Calculated properties

molybdenum phosphide MoP (space group P-6m2, No. 187), freestanding (10-10) thin film (t = 1.12 nm), 8 atomic layers, unlike faces with the top one P-terminated, with 9.7 N atoms/nm² adsorbed in an ordered layer on the top face, 300 K, current along [0001]
functional: RPBE on rescaled r2SCAN geometries
remark: not checked against measurements
ballistic conductance divided by width (Gb/W): 8.78 G₀/nm
specific ballistic conductance Gb/A: 0.603 ×10¹⁵ S/m²
ballistic conductance per area normalized to the bulk value: 0.819
fraction of bulk conductivity at the same constant scattering time: 0.768
ballistic conductance ratio G/G_clean (same crystallographic direction): 1.04

NiAl (space group Pm-3m), free-standing 3 nm thick (100) film, 21 atomic layers, both faces Al-terminated, 300 K, current along [010]
functional: RPBE on rescaled r2SCAN geometries
remark: not checked against measurements
ballistic conductance divided by width (Gb/W): 38.2 G₀/nm
specific ballistic conductance Gb/A: 0.968 ×10¹⁵ S/m²
ballistic conductance per area normalized to the bulk value: 1.00
fraction of bulk conductivity at the same constant scattering time: 0.968

Co-Al compound CoAl (space group Pm-3m, No. 221), freestanding (100) thin film (t = 1.84 nm), 13 atomic layers, both faces Al-terminated, 300 K, current along [011]
functional: RPBE on rescaled PBEsol geometries
remark: not checked against measurements
ballistic conductance divided by width (Gb/W): 12.0 G₀/nm
specific ballistic conductance Gb/A: 0.496 ×10¹⁵ S/m²
ballistic conductance per area normalized to the bulk value: 1.18
fraction of bulk conductivity at the same constant scattering time: 1.18
relative contribution of the majority spin channel to the total ballistic conductance: 75 %

molybdenum silicide MoSi2 (space group I4/mmm, No. 139), freestanding (110) thin film (t = 1.81 nm), 8 atomic layers, 300 K, current along [1-10]
functional: r2SCAN
remark: not checked against measurements
width-normalized ballistic conductance at ΔEF = -0.2 eV: 4.23 G₀/nm
width-normalized ballistic conductance at ΔEF = -0.1 eV: 3.58 G₀/nm
width-normalized ballistic conductance at ΔEF = +0.1 eV: 8.87 G₀/nm
width-normalized ballistic conductance at ΔEF = +0.2 eV: 9.57 G₀/nm

Al-Sc compound Al3Sc (space group Pm-3m, No. 221), freestanding (111) thin film (t = 1.18 nm), 5 atomic layers, with 3.5 H atoms/nm² adsorbed in an ordered layer on the top face, 300 K, current along [10-1]
functional: PBEsol on rescaled r2SCAN geometries
remark: not checked against measurements
ballistic conductance divided by width (Gb/W): 5.05 G₀/nm
specific ballistic conductance Gb/A: 0.333 ×10¹⁵ S/m²
ballistic conductance per area normalized to the bulk value: 0.577
fraction of bulk conductivity at the same constant scattering time: 0.303
ballistic conductance ratio G/G_clean (same crystallographic direction): 0.952

Os (space group P63/mmc, No. 194), freestanding (11-20) thin film (t = 0.69 nm), 5 atomic layers, 300 K, current along [1-100]
functional: RPBE on rescaled r2SCAN geometries
remark: not checked against measurements
width-normalized ballistic conductance at ΔEF = -0.2 eV: 6.54 G₀/nm
width-normalized ballistic conductance at ΔEF = -0.1 eV: 7.59 G₀/nm
width-normalized ballistic conductance at ΔEF = +0.1 eV: 8.04 G₀/nm
width-normalized ballistic conductance at ΔEF = +0.2 eV: 7.59 G₀/nm

Ru-Al compound RuAl (space group Pm-3m, No. 221), freestanding (110) thin film (t = 2.95 nm), 14 atomic layers, 300 K, current along [001]
functional: PBEsol + non-self-consistent spin-orbit coupling on rescaled r2SCAN geometries
remark: not checked against measurements; functionals differ widely on its moments
width-normalized ballistic conductance at ΔEF = -0.2 eV: 45.3 G₀/nm
width-normalized ballistic conductance at ΔEF = -0.1 eV: 44.9 G₀/nm
width-normalized ballistic conductance at ΔEF = +0.1 eV: 42.8 G₀/nm
width-normalized ballistic conductance at ΔEF = +0.2 eV: 38.5 G₀/nm

niobium arsenide NbAs (space group I41md, No. 109), freestanding (001) thin film (t = 1.18 nm), 8 atomic layers, unlike faces with the top one Nb-terminated, with 8.3 Cl atoms/nm² adsorbed in an ordered layer on the top face, 300 K, current along the less conductive in-plane <100> axis
functional: PBEsol + non-self-consistent spin-orbit coupling on rescaled r2SCAN geometries
remark: not checked against measurements
ballistic conductance divided by width (Gb/W): 3.92 G₀/nm
specific ballistic conductance Gb/A: 0.260 ×10¹⁵ S/m²
ballistic conductance per area normalized to the bulk value: 5.59
fraction of bulk conductivity at the same constant scattering time: 3.75

titanium silicide TiSi2 (space group Fddd, No. 70), freestanding (001) thin film (t = 2.98 nm), with a the shortest axis and c the longest, 14 atomic layers, 300 K, current along [1-10]
functional: r2SCAN
remark: not checked against measurements
ballistic conductance divided by width (Gb/W): 18.1 G₀/nm
specific ballistic conductance Gb/A: 0.469 ×10¹⁵ S/m²
ballistic conductance per area normalized to the bulk value: 0.754
fraction of bulk conductivity at the same constant scattering time: 0.560

Cu (space group Fm-3m, No. 225), freestanding (100) thin film (t = 1.79 nm), 10 atomic layers, 300 K, current along [001]
functional: PBEsol on rescaled r2SCAN geometries
remark: not checked against measurements
width-normalized ballistic conductance at ΔEF = -0.2 eV: 23.4 G₀/nm
width-normalized ballistic conductance at ΔEF = -0.1 eV: 24.0 G₀/nm
width-normalized ballistic conductance at ΔEF = +0.1 eV: 25.5 G₀/nm
width-normalized ballistic conductance at ΔEF = +0.2 eV: 25.7 G₀/nm

Mo (space group Im-3m, No. 229), freestanding (100) thin film (t = 1.1 nm), 7 atomic layers, 300 K, current along [001]
functional: PBEsol on rescaled r2SCAN geometries
remark: not checked against measurements; functionals differ widely on its moments
ballistic conductance divided by width (Gb/W): 15.8 G₀/nm
specific ballistic conductance Gb/A: 1.12 ×10¹⁵ S/m²
ballistic conductance per area normalized to the bulk value: 0.854
fraction of bulk conductivity at the same constant scattering time: 0.460

Al (space group Fm-3m, No. 225), freestanding (111) thin film (t = 0.92 nm), 4 atomic layers, 300 K, current along [10-1]
functional: r2SCAN
remark: not checked against measurements
width-normalized ballistic conductance at ΔEF = -0.2 eV: 15.8 G₀/nm
width-normalized ballistic conductance at ΔEF = -0.1 eV: 15.8 G₀/nm
width-normalized ballistic conductance at ΔEF = +0.1 eV: 16.0 G₀/nm
width-normalized ballistic conductance at ΔEF = +0.2 eV: 16.2 G₀/nm